PBEsol gives SrTl2 (#194) (at the r2SCAN equilibrium geometry) a v_F (Fermi-surface average) of 6.60 ×10⁵ m/s.

PBEsol gives ScNiSn (P-62m) (r2SCAN structure) a v_F (Fermi-surface average) of 4.54 ×10⁵ m/s.

HSE06 predicts that MgAl2Si2 (P-3m1) (r2SCAN structure) has a v_F (Fermi-surface average) of 4.75 ×10⁵ m/s.

LAK predicts that L12 ZrRh3 (#221) (at the r2SCAN equilibrium geometry) has a v_F (Fermi-surface average) of 5.75 ×10⁵ m/s.

r2SCAN predicts that Lu2Cu2In (#127) (at the r2SCAN equilibrium geometry) has a v_F (Fermi-surface average) of 5.13 ×10⁵ m/s.

r2SCAN with spin–orbit coupling gives MoP4 (C2/c) (r2SCAN structure, axes a < c < b) (remark: its Fermi surface is small, so slight doping could change this greatly) a v_F (Fermi-surface average) of 3.34 ×10⁵ m/s.

LAK gives NbPS (#71) (r2SCAN-relaxed structure, a < b < c) a v_F (Fermi-surface average) of 3.69 ×10⁵ m/s.

PBEsol gives CaGa4 (#139) (at the r2SCAN equilibrium geometry) a v_F (Fermi-surface average) of 10.3 ×10⁵ m/s.

PBEsol predicts that Y3Os8B6 (#69) (r2SCAN-relaxed structure, a < b < c) has a v_F (Fermi-surface average) of 2.85 ×10⁵ m/s.

PBEsol predicts that LuNiGe3 (#65) (after r2SCAN structural relaxation, unit cell with c < a < b) has a v_F (Fermi-surface average) of 7.25 ×10⁵ m/s.

r2SCAN gives 1T-TiSe2 (#164) (at the r2SCAN equilibrium geometry) (remark: without dispersion, so weakly bound layers or chains may lie too far apart; it has a gap, or nearly one, in some functional, so may be no metal; the lattice has imaginary phonons at 295 K in one or more functionals) a v_F (Fermi-surface average) of 4.06 ×10⁵ m/s.

r2SCAN predicts that TaRh2 (#62) (at the r2SCAN equilibrium geometry, lattice constants ordered b < a < c) has a v_F (Fermi-surface average) of 3.51 ×10⁵ m/s.

r2SCAN predicts that Pt3Ge2 (Cmcm) (r2SCAN structure, axes a < c < b) has a v_F (Fermi-surface average) of 7.44 ×10⁵ m/s.

PBEsol predicts that padmaite (BiPdSe) (at the r2SCAN equilibrium geometry) has a v_F (Fermi-surface average) of 4.57 ×10⁵ m/s.

r2SCAN with spin–orbit coupling gives Li2Ca2Ta3O10 (I4/mmm) (r2SCAN structure) a v_F (Fermi-surface average) of 5.41 ×10⁵ m/s.

r2SCAN predicts that SnMo6Se8 (#148) (at the r2SCAN equilibrium geometry) has a v_F (Fermi-surface average) of 1.96 ×10⁵ m/s.

LAK gives CrB-type ZrAl (r2SCAN-relaxed structure, a < c < b) a v_F (Fermi-surface average) of 5.56 ×10⁵ m/s.

PBEsol gives Pd5ZnP (#123) (at the r2SCAN equilibrium geometry) a v_F (Fermi-surface average) of 6.03 ×10⁵ m/s.

r2SCAN predicts that LuAu3Al7 (#167) (at the r2SCAN equilibrium geometry) has a v_F (Fermi-surface average) of 7.23 ×10⁵ m/s.

LAK gives Ta5Ni4P4 (#87) (at the r2SCAN equilibrium geometry) a v_F (Fermi-surface average) of 3.25 ×10⁵ m/s.

HSE06 predicts that maslovite (BiPtTe) (at the r2SCAN equilibrium geometry) (remark: without dispersion, so weakly bound layers or chains may lie too far apart) has a v_F (Fermi-surface average) of 6.51 ×10⁵ m/s.

HSE06 predicts that HfRe2 (#194) (at the r2SCAN equilibrium geometry) has a v_F (Fermi-surface average) of 5.43 ×10⁵ m/s.

r2SCAN with spin–orbit coupling gives rock-salt TaC (Fm-3m) (r2SCAN structure) a v_F (Fermi-surface average) of 10.1 ×10⁵ m/s.

r2SCAN gives Ca3Ag8 (#229) (at the r2SCAN equilibrium geometry) a v_F (Fermi-surface average) of 5.86 ×10⁵ m/s.

r2SCAN gives Pt2CuAl (P4/mmm) (r2SCAN structure) a v_F (Fermi-surface average) of 7.81 ×10⁵ m/s.

LAK predicts that Zr3Al4C6 (#166) (at the r2SCAN equilibrium geometry) has a v_F (Fermi-surface average) of 5.09 ×10⁵ m/s.

r2SCAN predicts that Na2Li5Sn4 (#166) (at the r2SCAN equilibrium geometry) has a v_F (Fermi-surface average) of 6.35 ×10⁵ m/s.

PBEsol predicts that Pd2Zn (#62) (at the r2SCAN equilibrium geometry, lattice constants ordered b < a < c) has a v_F (Fermi-surface average) of 6.67 ×10⁵ m/s.

HSE06 predicts that Ru2Al3 (#139) (at the r2SCAN equilibrium geometry) has a v_F (Fermi-surface average) of 7.85 ×10⁵ m/s.

PBEsol predicts that La2Al2I (#194) (at the r2SCAN equilibrium geometry) (remark: without dispersion, so weakly bound layers or chains may lie too far apart) has a v_F (Fermi-surface average) of 4.57 ×10⁵ m/s.

PBEsol predicts that LuPtSi (#62) (at the r2SCAN equilibrium geometry, lattice constants ordered b < a < c) has a v_F (Fermi-surface average) of 5.83 ×10⁵ m/s.

r2SCAN with spin–orbit coupling predicts that ScRuGe (P-62m) (r2SCAN structure) has a v_F (Fermi-surface average) of 4.53 ×10⁵ m/s.